Crystal	Symmetry	Theory	Result
In2AlI7	P1, #1	r²SCAN+rVV10	mass density 4.41 g/cm³; E_compound − E_competing phases 26 meV atom⁻¹; atomization energy per atom 2.56 eV per atom
Na4Mn2P2O	I4mm, #107	r2SCAN	mass density 2.94 g/cm³; E_compound − E_competing phases 128 meV atom⁻¹; atomization energy per atom 3.08 eV per atom
Yb2Pt3	Cmce, #64	r2SCAN	mass density 15.09 g/cm³; E_compound − E_competing phases 34 meV atom⁻¹; atomization energy per atom 5.34 eV per atom; electronic DOS g(EF) 1.79 per eV per atom
Na4Al3Ti3O12Cl	P63, #173	r2SCAN	mass density 2.09 g/cm³; E_compound − E_competing phases 56 meV atom⁻¹; atomization energy per atom 5.72 eV per atom
LiCr2F6	P1, #1	r²SCAN+U	mass density 3.52 g/cm³
BaLa4Ir2Sn	I4/mcm, #140	PBE	mass density 8.22 g/cm³; E_compound − E_competing phases 86 meV atom⁻¹; atomization energy per atom 5.16 eV per atom; electronic DOS g(EF) 1.18 per eV per atom
Na2SrSn4	C2/c, #15	PBE	mass density 4.67 g/cm³; E_compound − E_competing phases -1 meV atom⁻¹; atomization energy per atom 2.71 eV per atom; electronic DOS g(EF) 0.16 per eV per atom
NaTiSi2O6	P-1, #2	r²SCAN+U	mass density 3.35 g/cm³; E_compound − E_competing phases -59 meV atom⁻¹